First-principles data

r2SCAN meta-GGA run on FeSc on amorphous Al2O3 (remark: a learned potential made the glass; this method failed a lab check: effective work function on HfO₂) finished: EWF = 3.47 eV
r2SCAN meta-GGA run on a-SiO2 with a Pb3In overlayer (remark: a learned potential made the glass) finished: EWF = 3.94 eV, workfunction of the detached gate metal = 3.91 eV, unrelaxed work of separation = 0.061 J m⁻²
r2SCAN meta-GGA run on a-Al2O3 with an Al3Si overlayer (remark: a learned potential made the glass; this method failed a lab check: effective work function on HfO₂) finished: EWF = 3.62 eV
r2SCAN meta-GGA run on a-HfO2 with a BiW overlayer (remark: a learned potential made the glass; this method failed a lab check: effective work function on HfO₂) finished: EWF = 4.19 eV
r2SCAN meta-GGA run on PtTi on amorphous SiO2 (remark: a learned potential made the glass) finished: EWF = 4.01 eV, workfunction of the detached gate metal = 3.70 eV, unrelaxed work of separation = 2.06 J m⁻²
r2SCAN meta-GGA run on a-Al2O3 with a W3Mg overlayer (remark: a learned potential made the glass; this method failed a lab check: effective work function on HfO₂) finished: EWF = 3.50 eV
r2SCAN meta-GGA run on a-Al2O3 with a Hf3Cd overlayer (remark: a learned potential made the glass; this method failed a lab check: effective work function on HfO₂) finished: EWF = 3.74 eV
r2SCAN meta-GGA run on a-Al2O3 with a Zr3Ba overlayer (remark: a learned potential made the glass; this method failed a lab check: effective work function on HfO₂) finished: EWF = 3.30 eV
r2SCAN meta-GGA run on AlSc on amorphous Al2O3 (remark: a learned potential made the glass; this method failed a lab check: effective work function on HfO₂) finished: EWF = 3.53 eV
r2SCAN meta-GGA run on a-Al2O3 with an Au3Lu overlayer (remark: a learned potential made the glass; this method failed a lab check: effective work function on HfO₂) finished: EWF = 4.19 eV
r2SCAN meta-GGA run on a-SiO2 with an AlNb overlayer (remark: a learned potential made the glass) finished: EWF = 3.99 eV, workfunction of the detached gate metal = 4.21 eV, unrelaxed work of separation = 1.04 J m⁻²
r2SCAN meta-GGA run on a-Al2O3 with a MnRu overlayer (remark: a learned potential made the glass; this method failed a lab check: effective work function on HfO₂) finished: EWF = 4.29 eV
r2SCAN meta-GGA run on a-SiO2 with a CdHf overlayer (remark: a learned potential made the glass) finished: EWF = 3.67 eV, workfunction of the detached gate metal = 3.80 eV, unrelaxed work of separation = 0.432 J m⁻²
r2SCAN meta-GGA run on a-HfO2 with a Ba3Zr overlayer (remark: a learned potential made the glass; this method failed a lab check: effective work function on HfO₂) finished: EWF = 3.26 eV
r2SCAN meta-GGA run on a-ZrO2 with a HfTa overlayer (remark: a learned potential made the glass; this method failed a lab check: effective work function on HfO₂) finished: EWF = 3.69 eV
r2SCAN meta-GGA run on a-HfO2 with a Co3Ir overlayer (remark: a learned potential made the glass; this method failed a lab check: effective work function on HfO₂) finished: EWF = 4.36 eV